Computed values

Q: What does SevenNet-0 (machine-learned potential) give for Pd₅Au₂Cu (#139)?
A: The isotropic shear modulus μ (Hill approximation) is 38.23 GPa, the Young's modulus (Voigt–Reuss–Hill average) is 106.4 GPa, the elastic modulus C11 is 217.9 GPa, the elastic modulus C12 is 114.4 GPa, the elastic modulus C13 is 153.7 GPa and the elastic modulus C33 is 193.9 GPa.

Q: What does rVV10 give for LaHCl₂ (#160)?
A: The isotropic shear modulus μ (Hill approximation) is 17.88 GPa, the Young's modulus (Voigt–Reuss–Hill average) is 44.70 GPa, the elastic modulus C11 is 95.41 GPa, the elastic modulus C12 is 25.54 GPa and the elastic modulus C13 is 12.37 GPa.

Task: estimate the SevenNet-0+D3(BJ) (machine-learned potential) result for Sc2AsPSe8 (C2).
Answer: isotropic shear modulus μ (Hill approximation) 10.56 GPa, Young's modulus (Voigt–Reuss–Hill average) 28.29 GPa, Poisson's ratio from the Hill-averaged bulk and shear moduli 0.340, polycrystalline longitudinal sound velocity 3.020 km/s, speed of sound (shear waves, polycrystal) 1.487 km/s and Debye temperature (elastic) 172.4 K

Task: estimate the PET-OMat-S (machine-learned potential) result for SrRhGeSi₂ (#107).
Answer: isotropic shear modulus μ (Hill approximation) 30.90 GPa, Young's modulus (Voigt–Reuss–Hill average) 82.91 GPa, elastic modulus C11 102.1 GPa, elastic modulus C12 80.75 GPa, elastic modulus C13 69.71 GPa and elastic modulus C33 146.3 GPa

Q: What does PET-OMat-S (machine-learned potential) give for Cu₂In₄SbPSe₄ (#21)?
A: The isotropic shear modulus μ (Hill approximation) is 21.03 GPa, the Young's modulus (Voigt–Reuss–Hill average) is 55.27 GPa, the Poisson's ratio from the Hill-averaged bulk and shear moduli is 0.314, the polycrystalline longitudinal sound velocity is 3.804 km/s, the speed of sound (shear waves, polycrystal) is 1.980 km/s and the Debye temperature (elastic) is 219.3 K.

Q: What does PBEsol+D3(BJ) give for InGa₃Sb₄ (#115)?
A: The isotropic shear modulus μ (Hill approximation) is 26.71 GPa, the Young's modulus (Voigt–Reuss–Hill average) is 68.59 GPa, the elastic modulus C11 is 92.18 GPa, the elastic modulus C12 is 26.34 GPa, the elastic modulus C13 is 40.33 GPa and the elastic modulus C33 is 77.54 GPa.

Task: estimate the DFT-PBEsol result for Ca₄PCl₅ (#12).
Answer: isotropic shear modulus μ (Hill approximation) 13.89 GPa, Young's modulus (Voigt–Reuss–Hill average) 34.73 GPa, Poisson's ratio from the Hill-averaged bulk and shear moduli 0.250, polycrystalline longitudinal sound velocity 4.269 km/s and speed of sound (shear waves, polycrystal) 2.464 km/s

Task: estimate the MACE-MPA-0 (machine-learned potential) result for Pd₂P₄SO₁₁ (#3).
Answer: isotropic shear modulus μ (Hill approximation) 22.77 GPa, Young's modulus (Voigt–Reuss–Hill average) 55.17 GPa, max. Γ phonon freq. (computed cell) 1100 cm-1, Poisson's ratio from the Hill-averaged bulk and shear moduli 0.212, polycrystalline longitudinal sound velocity 4.407 km/s and speed of sound (shear waves, polycrystal) 2.665 km/s

Task: estimate the HISS result for LaBr2Cl (Cmcm).
Answer: isotropic shear modulus μ (Hill approximation) 6.56 GPa, Young's modulus (Voigt–Reuss–Hill average) 16.50 GPa, max. Γ phonon freq. (computed cell) 230.7 cm-1, Poisson's ratio from the Hill-averaged bulk and shear moduli 0.258, polycrystalline longitudinal sound velocity 2.189 km/s and speed of sound (shear waves, polycrystal) 1.251 km/s

Q: What does PET-OMAD-S (machine-learned potential) give for face-centered cubic Y?
A: The isotropic shear modulus μ (Hill approximation) is 23.21 GPa, the Young's modulus (Voigt–Reuss–Hill average) is 57.48 GPa, the elastic modulus C11 is 57.34 GPa, the elastic modulus C12 is 26.26 GPa, the elastic modulus C44 is 30.37 GPa and the max. Γ phonon freq. (computed cell) is 129.2 cm-1.
Experiment gives Y (hcp, P63/mmc) a shear modulus of 25.8 GPa and a Young's modulus of 64.8 GPa.

Task: estimate the GFN1-xTB (tight binding) result for In₃Al₂P₄As (#160).
Answer: isotropic shear modulus μ (Hill approximation) 25.28 GPa, Young's modulus (Voigt–Reuss–Hill average) 67.35 GPa, elastic modulus C11 104.0 GPa, elastic modulus C12 50.12 GPa, elastic modulus C13 43.77 GPa and elastic modulus C33 118.3 GPa

Q: What does PET-OMAD-S (machine-learned potential) give for TaW₂N₃ (#155)?
A: The isotropic shear modulus μ (Hill approximation) is 157.0 GPa, the Young's modulus (Voigt–Reuss–Hill average) is 409.7 GPa, the elastic modulus C11 is 555.6 GPa, the elastic modulus C12 is 205.5 GPa, the elastic modulus C13 is 255.4 GPa and the elastic modulus C33 is 622.2 GPa.

Q: What does PET-MAD-S 1.6+D3(BJ) (machine-learned potential) give for Rb₄NaH₅ (#166)?
A: The isotropic shear modulus μ (Hill approximation) is 8.51 GPa, the Young's modulus (Voigt–Reuss–Hill average) is 21.25 GPa, the elastic modulus C11 is 20.89 GPa, the elastic modulus C12 is 9.95 GPa, the elastic modulus C13 is 9.80 GPa and the elastic modulus C33 is 26.57 GPa.

Q: What does SevenNet-l3i5 (machine-learned potential) give for TaIrNiZn (#119)?
A: The isotropic shear modulus μ (Hill approximation) is 45.25 GPa, the Young's modulus (Voigt–Reuss–Hill average) is 126.4 GPa, the elastic modulus C11 is 228.4 GPa, the elastic modulus C12 is 166.1 GPa, the elastic modulus C13 is 205.5 GPa and the elastic modulus C33 is 293.9 GPa.

Q: What does PET-OMAD-S+D3(BJ) (machine-learned potential) give for ZnSiO3 (R3c)?
A: The isotropic shear modulus μ (Hill approximation) is 149.9 GPa, the Young's modulus (Voigt–Reuss–Hill average) is 377.7 GPa, the elastic modulus C11 is 521.9 GPa, the elastic modulus C12 is 200.2 GPa, the elastic modulus C13 is 135.3 GPa and the elastic modulus C33 is 407.1 GPa.

Q: What does DFT-PBEsol give for GeO₂ (#33)?
A: The isotropic shear modulus μ (Hill approximation) is 19.51 GPa, the Young's modulus (Voigt–Reuss–Hill average) is 44.17 GPa, the Poisson's ratio from the Hill-averaged bulk and shear moduli is 0.132, the polycrystalline longitudinal sound velocity is 3.517 km/s and the speed of sound (shear waves, polycrystal) is 2.290 km/s.
In the lab, GeO2 (amorphous) shows a Young's modulus of 43.1 GPa, a Poisson's ratio of 0.192 and a longitudinal speed of sound of 3.61 km/s (290 K). In the lab, GeO2 (amorphous, vitreous) shows a shear modulus of 18.1 GPa (298 K). In the lab, GeO2 (rutile, P42/mnm) shows a transverse speed of sound of 4.9 km/s (298 K).

Task: estimate the PET-MAD-S 1.6 (machine-learned potential) result for Ag₃Tl₃Te₅Se (#8).
Answer: isotropic shear modulus μ (Hill approximation) 17.10 GPa, Young's modulus (Voigt–Reuss–Hill average) 45.48 GPa, max. Γ phonon freq. (computed cell) 128.3 cm-1, enthalpy of mixing ΔH_mix from the R3̄m end members AgTlSe₂ and AgTlTe₂ 1.292 meV/atom, Poisson's ratio from the Hill-averaged bulk and shear moduli 0.330 and polycrystalline longitudinal sound velocity 2.847 km/s

Q: What does optB86b-vdW give for In₂SSe₂ (#166)?
A: The isotropic shear modulus μ (Hill approximation) is 19.39 GPa, the Young's modulus (Voigt–Reuss–Hill average) is 49.64 GPa, the elastic modulus C11 is 93.81 GPa, the elastic modulus C12 is 38.72 GPa, the elastic modulus C13 is 18.93 GPa and the elastic modulus C33 is 39.02 GPa.

Q: What does PET-OMAD-S (machine-learned potential) give for Na₃LiBr₄ (#221)?
A: The isotropic shear modulus μ (Hill approximation) is 13.33 GPa, the Young's modulus (Voigt–Reuss–Hill average) is 33.26 GPa, the max. Γ phonon freq. (computed cell) is 167.0 cm-1, the Poisson's ratio from the Hill-averaged bulk and shear moduli is 0.248, the polycrystalline longitudinal sound velocity is 3.459 km/s and the speed of sound (shear waves, polycrystal) is 2.003 km/s.

Task: estimate the MACE-MPA-0 (machine-learned potential) result for MgY₄Se₇ (#8).
Answer: isotropic shear modulus μ (Hill approximation) 29.70 GPa, Young's modulus (Voigt–Reuss–Hill average) 76.18 GPa, Poisson's ratio from the Hill-averaged bulk and shear moduli 0.283, polycrystalline longitudinal sound velocity 4.395 km/s, speed of sound (shear waves, polycrystal) 2.419 km/s and Debye temperature (elastic) 272.9 K

Task: estimate the PET-OMAD-S (machine-learned potential) result for Ti3Rh (Cmcm).
Answer: isotropic shear modulus μ (Hill approximation) 50.93 GPa, Young's modulus (Voigt–Reuss–Hill average) 136.2 GPa, Poisson's ratio from the Hill-averaged bulk and shear moduli 0.338, polycrystalline longitudinal sound velocity 5.542 km/s, speed of sound (shear waves, polycrystal) 2.745 km/s and Debye temperature (elastic) 370.8 K

Q: What does PET-OMAD-S (machine-learned potential) give for VWGe₂Si₂ (#99)?
A: The isotropic shear modulus μ (Hill approximation) is 135.2 GPa, the Young's modulus (Voigt–Reuss–Hill average) is 322.9 GPa, the elastic modulus C11 is 302.9 GPa, the elastic modulus C12 is 126.5 GPa, the elastic modulus C13 is 87.22 GPa and the elastic modulus C33 is 378.4 GPa.

Q: What does MACE-MPA-0 (machine-learned potential) give for Sc₂HfRu₂ (#164)?
A: The isotropic shear modulus μ (Hill approximation) is 39.57 GPa, the Young's modulus (Voigt–Reuss–Hill average) is 105.7 GPa, the elastic modulus C11 is 165.5 GPa, the elastic modulus C12 is 84.76 GPa, the elastic modulus C13 is 89.91 GPa and the elastic modulus C33 is 116.4 GPa.

Task: estimate the PET-OMat-S (machine-learned potential) result for Co₃Ga₂Ge₂ (#71).
Answer: isotropic shear modulus μ (Hill approximation) 57.03 GPa, Young's modulus (Voigt–Reuss–Hill average) 149.9 GPa, Poisson's ratio from the Hill-averaged bulk and shear moduli 0.314, polycrystalline longitudinal sound velocity 5.074 km/s, speed of sound (shear waves, polycrystal) 2.643 km/s and Debye temperature (elastic) 370.6 K